Simulation summary

| Crystal | Space group | Case | Method | Result |
|---|---|---|---|---|
| Al6N5P | P3m1 | - | PET-MAD-S 1.6 (machine-learned potential) | lowest optical phonon frequency at Γ (imaginary shown as negative) 94.45 cm⁻¹ |
| SnSi4C5 | P3m1 | - | GFN1-xTB (tight binding) | lowest optical phonon frequency at Γ (imaginary shown as negative) 88.06 cm⁻¹ |
| Al2PAs | R3m | - | PBEsol | lowest optical phonon frequency at Γ (imaginary shown as negative) 85.20 cm⁻¹; average electronic part of the relative permittivity 8.897 |
| LiGaNCl | R3m | - | PBE+D3(BJ) | lowest optical phonon frequency at Γ (imaginary shown as negative) 34.69 cm⁻¹ |
| CuCoAl<sub>2</sub> | P4/mmm | - | PET-OMat-S (machine-learned potential) | lowest optical phonon frequency at Γ (imaginary shown as negative) 101.2 cm⁻¹ |
| Ca2ScSbO6 | I4/m | - | CHGNet 0.3.0+D3(BJ) (machine-learned potential) | lowest optical phonon frequency at Γ (imaginary shown as negative) -172.1 cm⁻¹ |
| BN | - | sheet, -1.2% uniaxial strain along a shortest lattice vector | LDA | lowest optical phonon frequency at Γ (imaginary shown as negative) 816.7 cm⁻¹ |
| Hf<sub>2</sub>SnO<sub>6</sub> | P-3m1 | - | PET-MAD-S 1.6+D3(BJ) (machine-learned potential) | lowest optical phonon frequency at Γ (imaginary shown as negative) 85.03 cm⁻¹ |
| half-Heusler HfNiSi | - | at a pressure of 4 GPa | PBEsol | lowest optical phonon frequency at Γ (imaginary shown as negative) 256.9 cm⁻¹ |
| Hf<sub>2</sub>Ti<sub>2</sub>N<sub>3</sub> | R3m | - | PET-OMat-S (machine-learned potential) | lowest optical phonon frequency at Γ (imaginary shown as negative) 63.40 cm⁻¹ |
| Sr<sub>2</sub>ZrTiO<sub>6</sub> | Amm2 | - | PBE | lowest optical phonon frequency at Γ (imaginary shown as negative) -256.8 cm⁻¹; average electronic part of the relative permittivity 5.246; orientationally averaged refractive index in the long-wavelength limit 2.290 |
| WRuIrCo | Pmmm | - | MACE-MPA-0 (machine-learned potential) | lowest optical phonon frequency at Γ (imaginary shown as negative) 113.5 cm⁻¹ |
| GaAl<sub>2</sub>PAs<sub>2</sub> | P3m1 | uniaxial strain ∥ [0001]: -1.5% | PBE | lowest optical phonon frequency at Γ (imaginary shown as negative) 61.53 cm⁻¹ |
| AlGaP<sub>2</sub> | P3m1 | - | PBE | lowest optical phonon frequency at Γ (imaginary shown as negative) 66.84 cm⁻¹; average electronic part of the relative permittivity 9.267; orientationally averaged refractive index in the long-wavelength limit 3.044 |
| K<sub>2</sub>PbBrF<sub>6</sub> | Fm-3m | - | PET-MAD-S 1.6 (machine-learned potential) | lowest optical phonon frequency at Γ (imaginary shown as negative) -108.2 cm⁻¹ |
| Pb<sub>3</sub>SnO | Pm-3m | - | PBE | lowest optical phonon frequency at Γ (imaginary shown as negative) 11.19 cm⁻¹ |
| B<sub>3</sub>P<sub>2</sub>As | Cmc2<sub>1</sub> | - | GFN1-xTB (tight binding) | lowest optical phonon frequency at Γ (imaginary shown as negative) 127.2 cm⁻¹ |
| half-Heusler MgPtSb | F-43m | - | LDA | lowest optical phonon frequency at Γ (imaginary shown as negative) 139.2 cm⁻¹ |
| C40 CrSi<sub>2</sub> | - | at a pressure of 1.5 GPa | r2SCAN | lowest optical phonon frequency at Γ (imaginary shown as negative) 211.3 cm⁻¹ |
| MgGeI<sub>4</sub> | - | sheet, lattice parameters set to CdGeI<sub>4</sub> values | PET-OMat-S (machine-learned potential) | lowest optical phonon frequency at Γ (imaginary shown as negative) 47.25 cm⁻¹ |
| LaAgO<sub>2</sub> | P6<sub>3</sub>/mmc | at a pressure of 20 GPa | PBE | lowest optical phonon frequency at Γ (imaginary shown as negative) -38.34 cm⁻¹; average electronic part of the relative permittivity 5.175; orientationally averaged refractive index in the long-wavelength limit 2.275; optical birefringence (extraordinary minus ordinary) -0.111 |
| Al3P2As | P-3m1 | - | GFN1-xTB (tight binding) | lowest optical phonon frequency at Γ (imaginary shown as negative) 107.8 cm⁻¹ |
| Al3BiAsSb | P3m1 | - | PBEsol | lowest optical phonon frequency at Γ (imaginary shown as negative) 35.68 cm⁻¹ |
| double perovskite Sr<sub>2</sub>MgMoO<sub>6</sub> | I4/m | - | PBEsol | lowest optical phonon frequency at Γ (imaginary shown as negative) 27.11 cm⁻¹; average electronic part of the relative permittivity 4.865; orientationally averaged refractive index in the long-wavelength limit 2.206; optical birefringence (extraordinary minus ordinary) 0.013 |
| Zr5Al2C3 | R-3m | - | PET-OMat-S (machine-learned potential) | lowest optical phonon frequency at Γ (imaginary shown as negative) 56.79 cm⁻¹ |
| YIn2N3 | Immm | - | MACE-MPA-0 (machine-learned potential) | lowest optical phonon frequency at Γ (imaginary shown as negative) 113.3 cm⁻¹ |
| GeSi2 | I-4m2 | +0.5% biaxial strain in the (001) plane | PBEsol | lowest optical phonon frequency at Γ (imaginary shown as negative) 93.46 cm⁻¹ |
| Nb<sub>2</sub>C | P-3m1 | +2.4% isotropic strain within the (0001) plane | PBE | lowest optical phonon frequency at Γ (imaginary shown as negative) 140.2 cm⁻¹ |
| InPt2 | Fd-3m | - | PBE | lowest optical phonon frequency at Γ (imaginary shown as negative) -65.44 cm⁻¹ |
| Ti<sub>2</sub>SiGe | P2/m | uniaxial strain ∥ [100]: -2.4% | PBE | lowest optical phonon frequency at Γ (imaginary shown as negative) 93.15 cm⁻¹ |
| Nb<sub>3</sub>NiSi<sub>4</sub> | Pm | - | MACE-MPA-0 (machine-learned potential) | lowest optical phonon frequency at Γ (imaginary shown as negative) 104.6 cm⁻¹ |
| ZnSiSe<sub>3</sub> | R3c | - | MACE-MPA-0 (machine-learned potential) | lowest optical phonon frequency at Γ (imaginary shown as negative) -30.87 cm⁻¹ |